{"compound": "SrNi2", "space_group": "C2/m", "method": "r2SCAN meta-GGA", "free-carrier plasma frequency [eV]": 2.68, "rms Fermi velocity ⟨v_F²⟩^(1/2) [×10⁵ m/s]": 2.75, "ρ_0 × λ [×10⁻¹⁶ Ω m²]": 21.0, "ħω_p,min [eV]": 1.59, "maximum Drude plasma frequency [eV]": 3.21, "ρ_0λ along the best axis [×10⁻¹⁶ Ω m²]": 13.9}
{"compound": "La10Sb3Te3", "space_group": "P-62m", "method": "r2SCAN+rVV10", "free-carrier plasma frequency [eV]": 2.66, "rms Fermi velocity ⟨v_F²⟩^(1/2) [×10⁵ m/s]": 3.67, "ρ_0 × λ [×10⁻¹⁶ Ω m²]": 28.3, "ħω_p,min [eV]": 2.10, "maximum Drude plasma frequency [eV]": 3.52, "ρ_0λ along the best axis [×10⁻¹⁶ Ω m²]": 17.6}
{"compound": "Y3Ru2Zn4", "space_group": "C2/m", "method": "r2SCAN meta-GGA", "free-carrier plasma frequency [eV]": 3.03, "rms Fermi velocity ⟨v_F²⟩^(1/2) [×10⁵ m/s]": 3.95, "ρ_0 × λ [×10⁻¹⁶ Ω m²]": 22.5, "ħω_p,min [eV]": 2.72, "maximum Drude plasma frequency [eV]": 3.47, "ρ_0λ along the best axis [×10⁻¹⁶ Ω m²]": 17.7}
{"compound": "ScFe2Al10", "space_group": "Cmcm", "method": "r2SCAN meta-GGA", "free-carrier plasma frequency [eV]": 2.01, "rms Fermi velocity ⟨v_F²⟩^(1/2) [×10⁵ m/s]": 2.72, "ρ_0 × λ [×10⁻¹⁶ Ω m²]": 36.1, "ħω_p,min [eV]": 1.69, "maximum Drude plasma frequency [eV]": 2.21, "ρ_0λ along the best axis [×10⁻¹⁶ Ω m²]": 29.9}
{"compound": "Mg6Au5Ge", "space_group": "Cmmm", "method": "r2SCAN meta-GGA", "free-carrier plasma frequency [eV]": 6.57, "rms Fermi velocity ⟨v_F²⟩^(1/2) [×10⁵ m/s]": 10.2, "ρ_0 × λ [×10⁻¹⁶ Ω m²]": 12.3, "ħω_p,min [eV]": 6.05, "maximum Drude plasma frequency [eV]": 7.02, "ρ_0λ along the best axis [×10⁻¹⁶ Ω m²]": 11.1}
{"compound": "Hf3NiZn2Al3", "space_group": "P-62m", "method": "r2SCAN meta-GGA", "free-carrier plasma frequency [eV]": 3.04, "rms Fermi velocity ⟨v_F²⟩^(1/2) [×10⁵ m/s]": 4.27, "ρ_0 × λ [×10⁻¹⁶ Ω m²]": 23.3, "ħω_p,min [eV]": 2.98, "maximum Drude plasma frequency [eV]": 3.07, "ρ_0λ along the best axis [×10⁻¹⁶ Ω m²]": 23.2}
{"compound": "CaLa2SnN", "space_group": "P4/mmm", "method": "r2SCAN+rVV10", "free-carrier plasma frequency [eV]": 3.21, "rms Fermi velocity ⟨v_F²⟩^(1/2) [×10⁵ m/s]": 4.79, "ρ_0 × λ [×10⁻¹⁶ Ω m²]": 23.3, "ħω_p,min [eV]": 3.16, "maximum Drude plasma frequency [eV]": 3.23, "ρ_0λ along the best axis [×10⁻¹⁶ Ω m²]": 22.9}
{"compound": "LaYRh4In2", "space_group": "P-6m2", "method": "r2SCAN meta-GGA", "free-carrier plasma frequency [eV]": 3.44, "rms Fermi velocity ⟨v_F²⟩^(1/2) [×10⁵ m/s]": 4.28, "ρ_0 × λ [×10⁻¹⁶ Ω m²]": 19.9, "ħω_p,min [eV]": 2.95, "maximum Drude plasma frequency [eV]": 3.67, "ρ_0λ along the best axis [×10⁻¹⁶ Ω m²]": 18.8}